DFT-PBE run on GeHfO4 (No. 65) finished: direction-averaged hole mass mh (harmonic mean) = 1.718 m0, G_Hill = 110.2 GPa, modulus of elasticity (Hill average) = 281.0 GPa, Poisson's ratio (Voigt–Reuss–Hill average) = 0.275, longitudinal sound velocity vl (polycrystalline) = 6.768 km/s
WC run on Al2NP (No. 115) finished: direction-averaged hole mass mh (harmonic mean) = 0.481 m0
DFT-r2SCAN run on Ta3VS10 (No. 38) (remark: doubtful) finished: direction-averaged hole mass mh (harmonic mean) = 0.778 m0
mBJ run on ScAgS2 (No. 160) finished: direction-averaged hole mass mh (harmonic mean) = 0.641 m0
DFT-PBE run on HfZr2SiO8 (C222) (remark: doubtful) finished: direction-averaged hole mass mh (harmonic mean) = 3.608 m0
WC run on SnSi5 (No. 44) (remark: doubtful: the gap is so narrow that the bands may be inverted) finished: direction-averaged hole mass mh (harmonic mean) = 0.190 m0
DFT-PBEsol run on InAlPSb (No. 160), under an applied pressure of 3 GPa (remark: doubtful: the gap is so narrow that the bands may be inverted) finished: direction-averaged hole mass mh (harmonic mean) = 0.145 m0
DFT (LDA) run on Al4B4N7As (No. 25) finished: direction-averaged hole mass mh (harmonic mean) = 0.407 m0
DFT (LDA) run on MgScGaO4 (No. 160), (0001) biaxial strain, ε∥ = +1.6%, ε⊥ = 0 finished: direction-averaged hole mass mh (harmonic mean) = 1.419 m0
DFT-PBE run on TlAg3Se2 (C2/m), -1.6% biaxial strain in the (001) plane (remark: doubtful: the gap is so narrow that the bands may be inverted) finished: direction-averaged hole mass mh (harmonic mean) = 0.308 m0
DFT-PBE run on BiS2 (No. 12), under uniaxial strain of -0.8% in the [100] direction finished: direction-averaged hole mass mh (harmonic mean) = 0.296 m0
DFT-r2SCAN run on CsAu (No. 221) finished: direction-averaged hole mass mh (harmonic mean) = 0.140 m0
DFT-PBEsol run on PbSrTi2O6 (No. 187) finished: direction-averaged hole mass mh (harmonic mean) = 2.360 m0
DFT-PBEsol run on HfTiSnSiO8 (No. 119), under an applied pressure of 4 GPa finished: direction-averaged hole mass mh (harmonic mean) = 1.412 m0
revPBE run on In2Te5 (No. 87) finished: direction-averaged hole mass mh (harmonic mean) = 0.481 m0
BLYP run on K2Te3 (Pnma), +3.6% shear strain between [010] and [001] finished: direction-averaged hole mass mh (harmonic mean) = 1.198 m0